Computed values

r2SCAN meta-GGA run on orthorhombic Ni₂InAs [No. 57] finished: mean Bader basin volume (Ni) = 12.7 Å³, mean Bader basin volume (In) = 18.7 Å³, mean Bader basin volume (As) = 17.4 Å³
r2SCAN meta-GGA run on tetragonal Gd₂Cu₂In [No. 127] finished: mean Bader basin volume (Gd) = 18.9 Å³, mean Bader basin volume (Cu) = 20.6 Å³, mean Bader basin volume (In) = 29.1 Å³
r2SCAN meta-GGA run on tetragonal PdCu₈ [No. 139] finished: mean Bader basin volume (Pd) = 15.5 Å³, mean Bader basin volume (Cu) = 11.4 Å³
r2SCAN meta-GGA run on orthorhombic Mg₅Ti [No. 51] finished: mean Bader basin volume (Mg) = 18.7 Å³, mean Bader basin volume (Ti) = 34.3 Å³
r2SCAN meta-GGA run on tetragonal La₂Co₃RuP₄ [No. 115] finished: mean Bader basin volume (La) = 18.7 Å³, mean Bader basin volume (Co) = 11.9 Å³, mean Bader basin volume (Ru) = 16.3 Å³, mean Bader basin volume (P) = 16.0 Å³
r2SCAN meta-GGA run on Y3SnC [Pm-3m] finished: mean Bader basin volume (Y) = 17.0 Å³, mean Bader basin volume (Sn) = 46.2 Å³, mean Bader basin volume (C) = 19.3 Å³
r2SCAN meta-GGA run on monoclinic KSr(NH₂)₃ [No. 14] finished: mean Bader basin volume (K) = 21.2 Å³, mean Bader basin volume (Sr) = 18.1 Å³, mean Bader basin volume (N) = 19.9 Å³, mean Bader basin volume (H) = 5.5 Å³
r2SCAN+rVV10 run on monoclinic Cs₃Y₂ThS₆ [No. 12] finished: mean Bader basin volume (Cs) = 35.3 Å³, mean Bader basin volume (Y) = 15.1 Å³, mean Bader basin volume (Th) = 21.6 Å³, mean Bader basin volume (S) = 31.9 Å³
r2SCAN meta-GGA run on HfTi2Ge [Cmcm] finished: mean Bader basin volume (Hf) = 16.5 Å³, mean Bader basin volume (Ti) = 14.8 Å³, mean Bader basin volume (Ge) = 24.7 Å³
r2SCAN+rVV10 run on orthorhombic TaSe₃ [No. 59] finished: mean Bader basin volume (Ta) = 12.8 Å³, mean Bader basin volume (Se) = 26.1 Å³
r2SCAN+rVV10 run on monoclinic Cs₂Pb₃S₄ [No. 15] finished: mean Bader basin volume (Cs) = 39.3 Å³, mean Bader basin volume (Pb) = 27.6 Å³, mean Bader basin volume (S) = 34.2 Å³
r2SCAN meta-GGA run on monoclinic Sr₂AgZn₃ [No. 8] finished: mean Bader basin volume (Sr) = 20.4 Å³, mean Bader basin volume (Ag) = 28.9 Å³, mean Bader basin volume (Zn) = 24.4 Å³
r2SCAN meta-GGA run on monoclinic PbTcF₆ [No. 12] finished: mean Bader basin volume (Pb) = 22.9 Å³, mean Bader basin volume (Tc) = 10.6 Å³, mean Bader basin volume (F) = 16.7 Å³
r2SCAN+rVV10 run on monoclinic PtGa₂I₄Cl₄ [No. 12] finished: mean Bader basin volume (Pt) = 23.9 Å³, mean Bader basin volume (Ga) = 13.0 Å³, mean Bader basin volume (I) = 42.2 Å³, mean Bader basin volume (Cl) = 34.3 Å³
r2SCAN meta-GGA run on monoclinic BaCrSeO₆ [No. 5] finished: mean Bader basin volume (Ba) = 25.5 Å³, mean Bader basin volume (Cr) = 6.9 Å³, mean Bader basin volume (Se) = 6.5 Å³, mean Bader basin volume (O) = 14.1 Å³
r2SCAN meta-GGA run on orthorhombic LaNiAl₄ [No. 63] finished: mean Bader basin volume (La) = 21.9 Å³, mean Bader basin volume (Ni) = 27.2 Å³, mean Bader basin volume (Al) = 15.2 Å³
r2SCAN meta-GGA run on hexagonal PuIr₃B₂ [No. 191] finished: mean Bader basin volume (Pu) = 18.0 Å³, mean Bader basin volume (Ir) = 16.6 Å³, mean Bader basin volume (B) = 6.5 Å³
r2SCAN meta-GGA run on Sr2Ca3Ga5Si5 [P-6m2] finished: mean Bader basin volume (Sr) = 20.0 Å³, mean Bader basin volume (Ca) = 14.4 Å³, mean Bader basin volume (Ga) = 23.1 Å³, mean Bader basin volume (Si) = 27.5 Å³
r2SCAN meta-GGA run on monoclinic Mg₈Ga₂Sn [No. 12] finished: mean Bader basin volume (Mg) = 9.3 Å³, mean Bader basin volume (Ga) = 51.4 Å³, mean Bader basin volume (Sn) = 56.7 Å³
r2SCAN meta-GGA run on SrMg2Al9 [R-3m] finished: mean Bader basin volume (Sr) = 18.6 Å³, mean Bader basin volume (Mg) = 7.6 Å³, mean Bader basin volume (Al) = 22.2 Å³
r2SCAN+U+rVV10 run on monoclinic MnH₂Cl₄ [No. 12] finished: mean Bader basin volume (Mn) = 11.4 Å³, mean Bader basin volume (H) = 3.3 Å³, mean Bader basin volume (Cl) = 30.0 Å³
r2SCAN+rVV10 run on C24H30Cl2N6Pd [P-1] finished: mean Bader basin volume (N) = 13.0 Å³, mean Bader basin volume (H) = 6.6 Å³, mean Bader basin volume (Pd) = 18.4 Å³, mean Bader basin volume (C) = 9.7 Å³, mean Bader basin volume (Cl) = 30.2 Å³
r2SCAN meta-GGA run on ScW2Al4 [I4/mmm] finished: mean Bader basin volume (Sc) = 11.8 Å³, mean Bader basin volume (W) = 29.9 Å³, mean Bader basin volume (Al) = 10.9 Å³
r2SCAN meta-GGA run on V14Cr [P42/mnm] finished: mean Bader basin volume (V) = 13.3 Å³, mean Bader basin volume (Cr) = 15.5 Å³